With HISS, we obtain for the (110) surface of CaLa4Te5 (I4/mmm) (12.7 Å film) a D(E) averaged from about 0.2 eV below to about 0.2 eV above EF of 0.440 states/eV per atom.
With PBEsol+DMFT, we obtain for Ni3Fe3Mn2 (P4mm) a calculated Eg of 0.00 eV.
Calculations on PtCo3Sc2 (R-3m) with DFT (PBEsol) yield an incompressibility of 168 GPa.
With PBEsol+D3(BJ), we obtain for a Cd substitutional on Na in AgNa2P (Cmcm) (on 1 of 16 sublattice sites) (remark: doubtful: it includes the strain energy of another functional's geometry) a substitution energy of 1.17 eV.
With r2SCAN meta-GGA, we obtain for the (100) surface of Ca4Sb2N (I4/mmm) (7.1 Å film) an E_surf of 0.83 J m-2.
With DFT (PBEsol), we obtain for TaNbPd12Zn2 (I4/mmm) a vL (polycrystal) of 5.098 km/s, a shear sound speed (polycrystalline) of 2.611 km/s and a Debye temperature from elastic constants of 356.2 K.
Calculations on Sr2OTe (Cmcm) with r2SCAN meta-GGA yield a unit-cell edge length a of 4.276 Å, a b-axis lattice constant of 14.78 Å and a c of 7.221 Å.
With MACE-MPA-0 (machine-learned potential), we obtain for a neutral Mg vacancy in MgAl2Se4 (I-4) (35-atom cell, from the pure elements) a defect formation energy of 3.73 eV.